DFT results

rutile SnO2 [P42/mnm], N on O's site next to Sb on Sn's site, charge +1, spin 1/2, about Cs symmetry, nucleus: Sb with 5 O at 1.98 to 2.01 Å and 1 N at 2.07 Å, part of the defect, 2.07 Å from the atom with the most spin by PBEsol on HSE06 geometries -> quadrupole coupling eQVzz/h of ¹²¹Sb 117 MHz, net spin on the atom (in its Voronoi cell) -0.005 electrons